First-principles data

When Na on Ga's site in wurtzite GaN in P63mc (charge 0, spin 1, about Cs symmetry, nucleus: Ga with 4 N at 1.87 to 1.98 Å, 3.96 Å from the atom with the most spin) is calculated with r2SCAN on HSE06 geometries (remark: the isotropic part lacks core polarization; in a test radical the isotropic part was over 25% off the all-electron value), the isotropic ⁶⁹Ga hyperfine coupling a is -13.4 MHz and the axial ⁶⁹Ga hyperfine coupling b (A∥ = a + 2b) is 0.16 MHz.